Computed values

| Compound | Symmetry | System | Theory | Result |
|---|---|---|---|---|
| AgAl2NaS4 | I-42m | - | r²SCAN + spin-orbit coupling | r2SCAN band gap with spin-orbit coupling 2.62 eV |
| Hf5Si3 | I4/mcm | - | DFT (r2SCAN) | real part of the dielectric function at 633 nm 5.6; dielectric loss factor ε″ at 633 nm wavelength 16 |
| BiScSe2 | R-3m | - | r²SCAN+rVV10 | spectral reflectance R(λ) at 450 nm 44 %; spectral reflectance R(λ) at 550 nm 36 %; spectral reflectance R(λ) at 633 nm 37 %; spectral reflectance R(λ) at 650 nm 37 % |
| MgNi4Sc5 | P4/mmm | - | DFT (r2SCAN) | average atomic basin volume of scandium from Bader analysis 12.0 Å^3; average atomic basin volume of magnesium from Bader analysis 23.8 Å^3; average atomic basin volume of nickel from Bader analysis 22.1 Å^3 |
| Cl6CsRb2Sc | P21/c | - | r²SCAN+rVV10 shifted to the HSE06 gap | direct-transition absorption onset at α = 1 × 10⁴ cm⁻¹ 5.81 eV; theoretical excess of the optical onset over the energy gap 0.14 eV; direct-transition absorption onset at α = 10 × 10⁴ cm⁻¹ 6.02 eV; direct absorption coefficient at 589 nm 0.00 per μm; limiting efficiency of a 0.5-micrometre-thick solar cell based on the direct absorption spectrum 0.0 % |
| LaAt3 | Cmcm | - | r²SCAN shifted to the HSE06 gap + spin-orbit coupling | index of refraction for a-polarized light (589 nm) 3.07; refractive index n along [010] at λ = 589 nm 2.73; RI at 589 nm (along c) 3.05 |
| AsMgNaO4 | Pnma | - | DFT (r2SCAN) | avg. Bader charge (Na) 0.88 e; avg. Bader charge (Mg) 1.78 e; avg. Bader charge (As) 2.80 e; avg. Bader charge (O) -1.36 e |
| RbS4Se | P-1 | - | r²SCAN+rVV10 | E_f -0.38 eV per atom |
| AgCl6FeRb2 | Fm-3m | - | r²SCAN+U+rVV10 | Fe–Cl nearest-neighbor distance 2.39 angstrom; Ag–Cl nearest-neighbor distance 2.64 angstrom; Rb–Cl nearest-neighbor distance 3.56 angstrom |
| Ge3Ir2La3 | Cmcm | - | DFT (r2SCAN) | L* (CIELAB colour) 74; a* -1; color parameter b* 0.00; colour coordinate C* (CIELAB) 1 |
| O12Os3Rb2U | C2 | 189Os Mössbauer effect | DFT (r2SCAN) | ⟨δ⟩ relative to a ¹⁸⁹Ir Mössbauer source -0.36 mm/s |
| Fr2LiPS4 | Fddd | - | r²SCAN+rVV10 | EFG tensor eigenvalue V_zz for Fr 25.2 ×10²¹ V/m²; EFG asymmetry (Fr) 0.77; EFG tensor eigenvalue V_zz for Li -0.017 ×10²¹ V/m²; EFG asymmetry (Li) 0.12; Li NQCC (absolute value) 0.016 MHz; highest nuclear quadrupole resonance frequency of lithium 0.008 MHz |
| CaH6IrNa | F-43m | - | r²SCAN + spin-orbit coupling | VB split-off energy 0.58 eV; SOC-induced valence-band spin splitting 42 meV; spin splitting of the conduction band 0.00 meV; SOC-induced spin-splitting parameter α (conduction band) 0.15 eV Å |
| AsBr2Li5S4 | Amm2 | - | DFT (r2SCAN) | energy separation between the two highest valence bands 0.12 eV |
| NaOPaSe2 | Cmcm | - | DFT (r2SCAN) | electron effective mass m_n* (density of states) 7.6 m₀; conduction-band effective DOS at room temperature 5.3e+20 cm^-3; spacing of the two lowest CBs 0.00 eV; effective mass of a hole (m*_h) 1.0 m₀; hole density-of-states effective mass 1.6 m₀; effective density of states for holes at room temperature 4.9e+19 cm^-3 |
| Cs3PuO4(OH)2·3H2O | C2/c | - | r²SCAN+U | n(Cs 5p) per atom summed over filled states 5.9; occupied Cs 5p band centre relative to the VBM -6.55 eV; n(Pu 6d) per atom summed over filled states 1.7; occupied Pu 6d band centre relative to the VBM -3.00 eV; n(Pu 5f) per atom summed over filled states 4.8; occupied Pu 5f band centre relative to the VBM -1.39 eV |